| crystal | space group | theory | shear modulus μ [GPa] | Young modulus [GPa] |
|---|---|---|---|---|
| A15 PdV3 | - | r²SCAN | 91 | 234 |
| monoclinic Na3MoN3 (sodium molybdenum nitride) | Cc | r2SCAN+rVV10 | 29 | 76 |
| cubic Ba16O15S | Im-3m | PBEsol | 36 | 92 |
| SrMgSi2 | Pnma | r²SCAN | 45 | 107 |
| KBiS2 | R-3m | r2SCAN+rVV10 | 27 | 67 |
| tetragonal Nb3B2 (niobium boride) | P4/mbm | r2SCAN+rVV10 | 181 | 437 |
| hexagonal CrNb4S8 (chromium niobium sulfide) | P63/mmc | r²SCAN | 66 | 157 |
| Ti3ON3 | I-43m | r²SCAN | 126 | 305 |
| tetragonal EuOs2P2 (europium osmium phosphide) | I4/mmm | r²SCAN | 60 | 149 |
| KCdB3O6 | C2/c | r²SCAN | 12 | 34 |
| Hf3TiC4 | Pm-3m | r²SCAN | 191 | 456 |
| Lu2CH2 | P-3m1 | r²SCAN | 85 | 202 |
| tetragonal BeCu2GeS4 | I-4 | r2SCAN+rVV10 | 45 | 117 |
| α-BiLi | - | r2SCAN+rVV10 | 12 | 33 |
| rhombohedral CuGePS | R3m | r2SCAN+rVV10 | 46 | 119 |
| ZnNi4O5 | C2/m | r2SCAN+U | 100 | 258 |
| tetragonal Sc4GaS3 (scandium gallium sulfide) | I4/mmm | r²SCAN | 63 | 154 |
| orthorhombic TiYO3 | - | r²SCAN | 84 | 219 |
| tetragonal TaMo2 intermetallic | I4/mmm | r²SCAN | 116 | 301 |
| NiAs-type VP | - | PBEsol | 112 | 280 |
| Mo6InSe8 Chevrel phase | - | r²SCAN | 16 | 42 |
| orthorhombic Rb2CuTaTe4 (rubidium copper tantalum telluride) | Fddd | r2SCAN+rVV10 | 6 | 16 |
| hexagonal Ba3FeN3 (barium iron nitride) | P63/m | r²SCAN | 21 | 53 |
| cubic Ni2Zn3Si (nickel zinc silicide) | Fd-3m | r²SCAN | 72 | 186 |